Calculated properties

Crystal & Case & Method & Mean shielding of ⁷¹Ga [ppm] & Spread of ⁷¹Ga's shielding between its sites [ppm] \\
\hline
ZnGa$_2$O$_4$ spinel & element: Ga & r²SCAN-L & 1667 & 0 \\